Formula & Symmetry & System & Theory & Result \\
\hline
cristobalite-type germanium dioxide(001) surface & P41212 & 10.8 Å thick & PBEsol & ionization potential (IP) 8.06 eV \\
tr6-calcium disilicide & - & neutral Si vacancy defect (site 2 of 2), simulation box of 24 atoms & r2SCAN & mean radial displacement of the defect's first coordination shell (positive outward) 0.067 Å; max. displacement of host atoms 0.143 Å \\